DFT results

At the LAK on r2SCAN geometries level, an O atom (neighbours Ga at 1.80 Å (which has 3 O), Zn at 1.89 Å (4 O), In at 2.05 Å (6 O); 2.61 Å from the defect) at an O vacancy (charge +1; the missing O was bonded to 2 In and 1 Ga; nearest metals Ga at 1.8 Å, In at 2.0 Å, In at 2.5 Å, Ga at 3.5 Å and In at 3.5 Å) in amorphous InGaZnO4 cooled from the melt at 270 K/ps (remark: not checked against measurements; a learned potential made the glass; this form is never the stable one in HSE06) shows a ¹⁷O a_iso of -61.2 MHz, a ¹⁷O hyperfine coupling Axx (smallest-magnitude principal value) of -47.9 MHz, an intermediate-magnitude ¹⁷O A-tensor principal component of -48.3 MHz and a ¹⁷O hyperfine tensor eigenvalue of greatest magnitude of -87.4 MHz.